Calculated properties

* Re3Se7Br7 in P31c: hybrid DFT (HSE06) computed band gap 2.1 eV